First-principles data

compound & space group & experiment & functional & remark & result \\
\hline
Lu$_2$VBiO$_8$ & I-4, No. 82 & - & DFT (PBEsol) & - & one-third of the trace of the high-frequency dielectric tensor 5.956; orientationally averaged refractive index in the long-wavelength limit 2.441 \\
Zn$_3$CdSe$_8$ & R-3, No. 148 & - & DFT (PBEsol) & doubtful & one-third of the trace of the high-frequency dielectric tensor 13.59; orientationally averaged refractive index in the long-wavelength limit 3.686 \\
La$_2$Si$_2$O$_7$ (lanthanum disilicate) & P4$_3$2$_1$2, No. 96 & La2Si2O7 (phase not stated): refractive index = 1.752 (at 589 nm, least principal value) & DFT (PBEsol) & - & one-third of the trace of the high-frequency dielectric tensor 3.614; orientationally averaged refractive index in the long-wavelength limit 1.901; birefringence (n$_e$ − n$_o$) -0.042 \\
CaMgTe$_2$O$_8$ & P-3m1, No. 164 & - & DFT (PBEsol) & - & one-third of the trace of the high-frequency dielectric tensor 3.330; orientationally averaged refractive index in the long-wavelength limit 1.825 \\
AgCuAl$_2$Se$_4$ & Amm2, No. 38 & - & DFT (PBEsol) & doubtful & one-third of the trace of the high-frequency dielectric tensor 8.210; orientationally averaged refractive index in the long-wavelength limit 2.865 \\
NaLiAl2Se4 & I-4 & - & DFT (PBEsol) & - & one-third of the trace of the high-frequency dielectric tensor 4.940; orientationally averaged refractive index in the long-wavelength limit 2.223; birefringence (n$_e$ − n$_o$) 0.021 \\
Li$_4$Sr$_4$AsP$_3$ & Pm, No. 6 & - & DFT (PBEsol) & doubtful & one-third of the trace of the high-frequency dielectric tensor 8.601; orientationally averaged refractive index in the long-wavelength limit 2.933 \\
Cs$_2$IBr$_3$ & Cm, No. 8 & - & DFT (PBEsol) & - & one-third of the trace of the high-frequency dielectric tensor 3.586; orientationally averaged refractive index in the long-wavelength limit 1.894 \\